We ran ωB97M-V/SMD//B3LYP-D4 with no outer waters on the water-solvated [VO(C2O4)(H2O)3] complex (distorted octahedral, doublet, ligand bound by 2 carboxyl O; ligand, in any protonation state: oxalate) and found that its intrinsic atomic orbital partial charge on vanadium is 1.42 e, its intrinsic atomic orbital charge on the oxalate ligand is -1.37 e, its average intrinsic atomic orbital (IAO) charge per coordinated water molecule is 0.16 e, its IAO partial charge on the oxo oxygen is -0.53 e, its net atomic charge of the most positive H from IAO population analysis is 0.446 e and its spin population ρs(V) is 1.13.